First-principles data

Formula & Symmetry & System & Functional & Remark & Result \\
\hline
rutile GeO$_{2}$ & P4$_{2}$/mnm & N dopant on an O site, charge +2, spin 1/2, about C1 symmetry, nucleus: N with 1 O at 1.41 Å and 2 Ge at 1.86 to 2.04 Å, part of the defect and with the most spin & DD-PBE0 on HSE06 geometries & this charge is never the stable one & ¹⁴N isotropic hyperfine coupling constant 45.2 MHz; b(¹⁴N) in A∥ = a + 2b 42.7 MHz; ¹⁴N nuclear quadrupole coupling constant -5.15 MHz; ∫(ρ↑ − ρ↓) dV over the atom's Voronoi cell 0.789 electrons \\
AlN & - & vacancy-H pair (V$_\text{Al}$–H$_\text{i}$), charge -1, spin 1/2, about Cs symmetry, nucleus: N with 4 Al at 1.89 to 1.93 Å, 2.87 Å from the atom with the most spin, mean of 2 alike & HSE06 & - & ¹⁴N isotropic hyperfine coupling constant 4.03 MHz; b(¹⁴N) in A∥ = a + 2b 2.14 MHz; ¹⁴N nuclear quadrupole coupling constant 0.12 MHz; asymmetry parameter η 0.62; ∫(ρ↑ − ρ↓) dV over the atom's Voronoi cell 0.036 electrons; s-projected spin magnetization within the atom's PAW sphere 0.002 electrons \\
β-Si3N4 & P63/m & C on N's site next to P on Si's site, charge -1, spin 1/2, on the N site with 3 Si at a mean 1.74 Å, about Cs symmetry, nucleus: N with 1 P at 1.73 Å and 2 Si at 1.73 to 1.75 Å, 1.73 Å from the atom with the most spin & DD-PBE0 on HSE06 geometries & this charge is never the stable one & ¹⁴N isotropic hyperfine coupling constant 10.3 MHz; b(¹⁴N) in A∥ = a + 2b 0.71 MHz; ¹⁴N nuclear quadrupole coupling constant -2.84 MHz; ∫(ρ↑ − ρ↓) dV over the atom's Voronoi cell 0.020 electrons \\
Si2N2O & Cmc21 & vacancy of N next to a vacancy of Si, charge +1, spin 1, about C1 symmetry, nucleus: N with 2 Si at 1.72 Å, with the most spin & DD-PBE0 on HSE06 geometries & - & ¹⁴N isotropic hyperfine coupling constant 13.0 MHz; b(¹⁴N) in A∥ = a + 2b 19.9 MHz; ¹⁴N nuclear quadrupole coupling constant 5.47 MHz; ∫(ρ↑ − ρ↓) dV over the atom's Voronoi cell 0.872 electrons \\
c-BN & - & B self-interstitial, charge +2, spin 1/2, about C3v symmetry, nucleus: N with 4 B at 1.57 Å, 2.26 Å from the atom with the most spin & r2SCAN on HSE06 geometries & this charge is never the stable one; in a test radical the isotropic part was over 25% off the all-electron value & ¹⁴N isotropic hyperfine coupling constant 17.7 MHz; b(¹⁴N) in A∥ = a + 2b 0.48 MHz \\
GaN & - & B-N pair (B$_\text{Ga}$–N$_\text{i}$), charge +2, spin 1/2, about Cs symmetry, nucleus: N with 2 N at 1.39 Å and 1 B at 1.45 Å, part of the defect and with the most spin & HSE06 & - & ¹⁴N isotropic hyperfine coupling constant 37.9 MHz; b(¹⁴N) in A∥ = a + 2b 33.5 MHz; ¹⁴N nuclear quadrupole coupling constant 4.02 MHz; asymmetry parameter η 0.17; ∫(ρ↑ − ρ↓) dV over the atom's Voronoi cell 0.536 electrons; s-projected spin magnetization within the atom's PAW sphere 0.021 electrons \\
monoclinic HfO$_{2}$ & P2$_{1}$/c & N-Si pair (N$_\text{O}$–Si$_\text{Hf}$), charge +2, spin 1/2, on the O site with 3 Hf at a mean 2.08 Å, about C1 symmetry, nucleus: N with 1 O at 1.36 Å, 1 Si at 1.82 Å and 1 Hf at 2.22 Å, part of the defect and with the most spin & HSE06 & - & ¹⁴N isotropic hyperfine coupling constant 39.0 MHz; b(¹⁴N) in A∥ = a + 2b 41.0 MHz; ∫(ρ↑ − ρ↓) dV over the atom's Voronoi cell 0.741 electrons; s-projected spin magnetization within the atom's PAW sphere 0.023 electrons; atomic p spin population ρ$_{p}$ (PAW sphere) 0.520 electrons \\
ZrHfO$_{4}$ & Pc & N dopant on an O site, polar orthorhombic phase, Hf and Zr in alternate (001) planes, charge +2, spin 1/2, on the O site with 2 Hf and 1 Zr at a mean 2.11 Å, about C1 symmetry, nucleus: N with 1 O at 1.38 Å, 1 Hf at 2.10 Å and 1 Zr at 2.22 Å, part of the defect and with the most spin & HSE06 & - & ¹⁴N isotropic hyperfine coupling constant 29.1 MHz; b(¹⁴N) in A∥ = a + 2b 39.2 MHz; ¹⁴N nuclear quadrupole coupling constant -7.05 MHz; asymmetry parameter η 0.51; ∫(ρ↑ − ρ↓) dV over the atom's Voronoi cell 0.760 electrons; s-projected spin magnetization within the atom's PAW sphere 0.020 electrons \\
cubic In$_{2}$O$_{3}$ & - & N-Si pair (N$_\text{O}$–Si$_\text{In}$), charge +1, spin 1/2, on the In site with 6 O at a mean 2.19 Å, about C1 symmetry, nucleus: N with 3 In at 2.08 to 2.14 Å, part of the defect and with the most spin & r2SCAN on HSE06 geometries & this charge is never the stable one; in a test radical the isotropic part was over 25% off the all-electron value & ¹⁴N isotropic hyperfine coupling constant 58.7 MHz; b(¹⁴N) in A∥ = a + 2b 40.4 MHz \\